First-principles data

| Crystal | Space group | Case | Functional | Remark | Result |
|---|---|---|---|---|---|
| U2N2ICl | P4mm | - | HSE06 hybrid DFT | - | largest spin moment on one atom 1.954 μB |
| Rh<sub>2</sub>CoAl<sub>4</sub> | P4/mmm, #123 | substitutional Ir on the Rh site (site 1 of 2), 1 out of 8 | GGA-PBEsol | - | substitution energy 0.01 eV |
| Cr2Pt6B | - | (111) film, about 14 Å thick (on the ordered crystal's own axes), with Mo for the outermost Cr | r2SCAN meta-GGA | - | work function 5.49 eV |
| Mg<sub>2</sub>Ga<sub>2</sub>S<sub>2</sub>Se<sub>3</sub> | P-3m1, #164 | 2D sheet, thickness 1 layer | rVV10 | - | cleavage energy 0.32 J/m² |
| Hf<sub>2</sub>FeCu | P4/mmm, #123 | - | DFT-LDA | - | calculated band gap 0.00 eV |
| HfTiMnRh | - | (110)-oriented film, thickness ~9 Å, Re replacing the outermost Mn atoms | HSE06 hybrid DFT | - | work function 4.64 eV |
| MgScHfFe | P4mm | - | PBEsol+DMFT | - | largest lasting moment of a d shell in the paramagnet 0.301 μB; largest instantaneous moment of a d shell 1.700 μB; mass enhancement of the quasiparticles 1.223 |
| orthorhombic SrCuO<sub>2</sub> | - | substitutional W on the Cu site, 1 out of 8 | HSE06 hybrid DFT | - | substitution energy -2.10 eV |
| HfSbSe<sub>4</sub> | C2/m, #12 | 2D sheet, thickness of 2 layers | HSE06+D3(BJ) | - | density of states within about 0.2 eV of the Fermi level 0.284 states/eV per atom |
| Ni3Sn2Sb | Cmcm | - | BEEF-vdW | - | density of states within about 0.4 eV of the Fermi level 0.484 states/eV per atom |
| IrPTe | P2<sub>1</sub>/c, #14 | (001) slab, film 6.0 angstroms in thickness | HSE06 hybrid DFT | doubtful: it includes the strain energy of another functional's geometry | surface energy 1.09 J/m² |
| PtPd2Ni5 | Pmm2 | - | r2SCAN meta-GGA | doubtful: the cells may be in different spin or electronic states, so their differences needn't come from the stated change | density of states within about 0.4 eV of the Fermi level 1.130 states/eV per atom; spin polarisation near the Fermi level -72.16 % |
| ScIrO<sub>4</sub> | P2<sub>1</sub>/c, #14 | (010) slab, film 7.6 angstroms in thickness | HISS+SOC | doubtful | calculated smallest direct gap 1.347 eV |
| LaFeSi<sub>2</sub> | R-3m, #166 | (11-20) slab, film 3.9 angstroms in thickness | v2-sregTM | - | work function 3.66 eV |
| ordered Cu<sub>5</sub>Hg<sub>2</sub>Al<sub>0.5</sub>Ga<sub>0.5</sub> | Cmmm, #65 | - | GGA-PBEsol | - | formation energy 0.00 eV per atom |
| BeSe<sub>8</sub> | P1, #1 | middle dopant pair | GGA-PBEsol | doubtful: it includes the strain energy of another functional's geometry | interaction energy of the pair (negative for attraction) -0.889 eV |